Calculated properties

Compound, Symmetry, Case, Theory, Remark, Result
GaAgRbF6, C2, -, DFT-HSE06, -, electronic density of states near the Fermi level (within about 0.2 eV) 0.571 states/eV per atom
bct tin(101), I4/mmm, 10.3 Å film, DFT-HSE06, doubtful, electronic density of states near the Fermi level (within about 0.2 eV) 0.468 states/eV per atom
As3Se4, R-3m, -, rVV10, -, electronic density of states near the Fermi level (within about 0.2 eV) 0.484 states/eV per atom
Zr3Te, P4/mmm, -, DFT-PBEsol, -, electronic density of states near the Fermi level (within about 0.2 eV) 0.824 states/eV per atom; mean carrier speed at the Fermi energy 3.466 10⁵ m/s; Hill-averaged shear modulus GH 55.76 GPa; isotropic Young's modulus in the Voigt–Reuss–Hill (VRH) scheme 143.0 GPa; C11 166.8 GPa; C12 103.4 GPa
AuCuLaGe2, I-4m2, -, TM, -, electronic density of states near the Fermi level (within about 0.2 eV) 0.269 states/eV per atom
TiBi4, C2/c, -, r2SCAN-L, -, electronic density of states near the Fermi level (within about 0.2 eV) 0.671 states/eV per atom
IrCrVSi(110), F-43m, 8.2 Å film, DFT-r2SCAN, doubtful, electronic density of states near the Fermi level (within about 0.2 eV) 0.650 states/eV per atom; spin polarisation of the electronic states near the Fermi level -49.89 %; largest single-site spin moment (m_max) 3.142 μ_B
InHfSe2(11-20), R3m, 3.6 Å film, DFT-r2SCAN, -, electronic density of states near the Fermi level (within about 0.2 eV) 0.399 states/eV per atom
La2PdAl6, -, "(10-10) film, about 10 Å thick (on the ordered crystal's own axes)", optB88-vdW, -, electronic density of states near the Fermi level (within about 0.2 eV) 0.492 states/eV per atom
HfSc2Mg(10-10), R-3m, 3.7 Å film, DFT-HSE06, doubtful: a label or description may not fit the structure that was computed, electronic density of states near the Fermi level (within about 0.2 eV) 1.382 states/eV per atom
Pt4Au, -, "(101) film, about 10 Å thick ({531} on the underlying cubic axes), with Pd for the outermost Pt", DFT-r2SCAN, -, electronic density of states near the Fermi level (within about 0.2 eV) 1.354 states/eV per atom
Ru2Mo(0001), P6_3/mmc, 13.0 Å film, WC, -, electronic density of states near the Fermi level (within about 0.2 eV) 0.992 states/eV per atom